Task: estimate the HSE06 on r2SCAN geometries result for an In atom (bonded to 5 O at 2.07 to 2.45 Å) in amorphous InGaZnO$_{4}$ with a low mass density of 4.75 g cm⁻³ (defect-free, melt-quenched sample 6) (remark: such values missed their lab check, which had only other elements; a learned potential made the glass).
Answer: ¹¹⁵In quadrupolar coupling constant C_Q 355 MHz